| formula | system | theory | remark | result |
|---|---|---|---|---|
| AlMe2Cl adsorbed on amorphous HfO2 with 6.7 F per nm² | adsorbed as the whole molecule, 0.84 per square nanometre | r2SCAN+rVV10 | not checked against measurements; one small patch, and a learned potential made the glass; counts from the monomer, though the vapour can be largely dimers; the surface is metastable, as it has a lower form | adsorption energy (negative if bound) -2.03 eV |
| BuPO3H2 adsorbed on α-cristobalite SiO2(101) with 4.9 single silanols per nm² | adsorbed as the whole molecule, 0.61 per square nanometre | RPBE-D3//r2SCAN+rVV10 | the same calculation in r2SCAN+rVV10 missed its lab check | adsorption energy (negative if bound) -1.17 eV |
| MeNH2 adsorbed on bare anatase TiO2(101) | adsorbed as the whole molecule, 0.86 per square nanometre | ωB97M-V//r2SCAN+rVV10 | - | adsorption energy (negative if bound) -1.48 eV |
| aniline adsorbed on β-Si3N4(0001) with 6.0 F and 6.0 NH per nm² | adsorbed as the whole molecule, 0.67 per square nanometre | rev-vdW-DF2//r2SCAN+rVV10 | not checked against measurements | adsorption energy (negative if bound) -0.58 eV |
| CH3F adsorbed on N/Ti-terminated TiN(100) | - | RPBE//rev-vdW-DF2 | the same calculation in rev-vdW-DF2 missed its lab check | adsorption energy E_ads (negative = bound) 0.06 eV; E_f [CH₄(g)/HF(g)/H₂(g) reference] 1.27 eV |
| CH₂ adsorbed on clean cubic TaN(100) (distorted) | adsorbed as the whole molecule, 0.65 per square nanometre | vdW-DF2 | the same calculation in r2SCAN+rVV10 missed its lab check; the clean slab has a lower form in this method; the thin slab distorts; the surface is metastable, as it has a lower form | adsorption energy (negative if bound) -4.06 eV |
| H2 adsorbed on Al-terminated θ-CuAl2(001) precovered with 15.7 Al per nm² | slab area 1.46 × 10⁻¹⁴ cm² per cell | r2SCAN+rVV10//rev-vdW-DF2 | the same calculation in rev-vdW-DF2 missed its lab check on clean surfaces; a stray imaginary mode, so a lower structure may lie near | adsorption energy E_ads (negative = bound) -0.04 eV; adsorption energy penalty vs. the clean surface (positive = weaker binding) 0.01 eV |
| CH₃ adsorbed on the Mo(110) surface | - | rev-vdW-DF2 | this method missed its lab check | adsorption energy E_ads (negative = bound) -2.68 eV; energy of formation from CH₄(g) and H₂(g) -0.22 eV |